DFT results

ZrMoS4 (P-6m2), As substituting for S (next to 3 Zr), 1 in 16 by PET-MAD-S 1.6 (machine-learned potential) (remark: doubtful: it includes the strain energy of another functional's geometry) → energy of substitution 2.77 eV
Cu₃Se₂ (Cmm2), bromine on the selenium site (8-fold site), 1 in 12 by PET-OMAD-S (machine-learned potential) → energy of substitution 0.11 eV
YScInN₃ (I4mm), titanium on the scandium site, 1 in 5 by PBE → energy of substitution 1.05 eV
α-SnO, copper on the tin site, under -0.75% of biaxial strain in the (001) plane, 1 in 16 by MACE-MPA-0 (machine-learned potential) (remark: doubtful: it includes the strain energy of another functional's geometry) → energy of substitution 1.51 eV
CrMn₂Te₃ (P1̄), bismuth on the chromium site, 1 in 4 by PBEsol → energy of substitution 1.02 eV
Mg₅Zn₂O₇ (C2/m), aluminum on the zinc site, 1 in 6 by PET-OMat-S+D3(BJ) (machine-learned potential) → energy of substitution -1.52 eV
TiNb₃Li₄ (R3̄m), copper on the lithium site (site 1 of 2), under -1% of biaxial strain in the (111) plane, 1 in 16 by PBEsol → energy of substitution -1.14 eV
NaNO₂ (Imm2), selenium on the nitrogen site, 1 in 8 by PBE (remark: doubtful: it includes the strain energy of another functional's geometry) → energy of substitution 0.51 eV
ordered HgS₀.₅Te₀.₅ (R3m), phosphorus on the sulfur site, 1 in 7 by PBEsol → energy of substitution 0.69 eV
AlAs (I4̄m2), selenium on the arsenic site, under -1% of biaxial strain in the (001) plane, 1 in 27 by PBEsol+D3(BJ) (remark: doubtful: it includes the strain energy of another functional's geometry) → energy of substitution 0.18 eV
WMo3Se2Te6 (P-6m2), Br substituting for Se, 1 in 6 by rev-vdW-DF2 → energy of substitution 0.73 eV
RbKSe₃ (P1), arsenic on the selenium site (site 2 of 4), 1 in 18 by PBE+D3 (remark: doubtful: it includes the strain energy of another functional's geometry) → energy of substitution 1.65 eV
InAl2N3 (Cm), C substituting for N (site 2 of 6), 1 in 18 by SevenNet-0 (machine-learned potential) → energy of substitution 3.38 eV
MgIn₂TiN₄ (P6̄m2), cadmium on the indium site, 1 in 8 by MACE-MPA-0 (machine-learned potential) → energy of substitution 1.08 eV
CaGe₂ (P6₃mc), zinc on the germanium site (site 2 of 2), 1 in 16 by PBEsol → energy of substitution 0.50 eV
WMoS2Se2 (P3m1), Fe substituting for Mo, 1 in 4 by LDA (remark: doubtful: it includes the strain energy of another functional's geometry) → energy of substitution 2.53 eV
BaCuRuAs₂ (I4̄m2), calcium on the barium site, 1 in 5 by rSCAN (remark: doubtful: it includes the strain energy of another functional's geometry) → energy of substitution 0.76 eV
WSiC₂ (P3m1), nitrogen on the carbon site (next to 4 Si), under -0.5% of biaxial strain in the (0001) plane (on the ordered crystal's own axes), 1 in 16 by PET-OMat-S (machine-learned potential) → energy of substitution -1.62 eV
RuPdSi4 (R-3m), Ge substituting for Si (10-fold site), 1 in 16 by PET-MAD-S 1.6 (machine-learned potential) → energy of substitution 0.45 eV
Pt₃S₂Se₄ (P3m1), chlorine on the sulfur site (site 1 of 2), 1 in 8 by r2SCAN+D3(BJ) → energy of substitution 0.46 eV
rutile MnF₂, chromium on the manganese site, 1 in 8 by r2SCAN (remark: doubtful) → energy of substitution 0.81 eV
CdTe (Imm2), arsenic on the tellurium site, under +1% of biaxial strain in the (110) plane, 1 in 16 by PBE → energy of substitution 1.34 eV
InGa5N6 (Cm), C substituting for N (site 1 of 6), 1 in 18 by PBE → energy of substitution 3.16 eV
ordered Cd₀.₅Zn₀.₅Te (P3m1), aluminum on the cadmium site (site 1 of 2), 1 in 8 by PBEsol → energy of substitution 0.89 eV
PdSe2 (Pa-3), Ag substituting for Pd, 1 in 8 by r2SCAN → energy of substitution 0.50 eV
ordered Mg₀.₅Zn₀.₅O (Pm), copper on the magnesium site (site 3 of 3), 1 in 6 by SevenNet-l3i5 (machine-learned potential) → energy of substitution 4.86 eV
GeC₃O₈ (C2), gallium on the carbon site (site 2 of 2), 1 in 6 by PBEsol → energy of substitution -1.51 eV
Ge₃N₄ (I4̄3d), oxygen on the nitrogen site, 1 in 16 by r2SCAN+rVV10 (remark: doubtful: it includes the strain energy of another functional's geometry) → energy of substitution -0.23 eV
Ti₃InN₄ (Pm3̄m), sulfur on the nitrogen site (next to 6 Ti), 1 in 16 by PBEsol (remark: doubtful) → energy of substitution 0.75 eV
HfZrSe₃S₃ (Pm), phosphorus on the sulfur site (site 3 of 3), 1 in 12 by PBE (remark: doubtful: it includes the strain energy of another functional's geometry) → energy of substitution 2.32 eV
LaAl6 (P4/nbm), Ba substituting for La, 1 in 4 by AM05 (remark: doubtful: it includes the strain energy of another functional's geometry) → energy of substitution 1.41 eV
Ga₂Al₄As₂PSb₃ (Pm), silicon on the gallium site (next to 1 As, 1 P and 2 Sb), 1 in 4 by vdW-DF-cx (remark: doubtful: it includes the strain energy of another functional's geometry) → energy of substitution 1.14 eV